## MoReS₄ (space group Pm, monoclinic), two-dimensional structure, 1L
PBE+D3(BJ) results
cleavage energy: 0.6 J/m2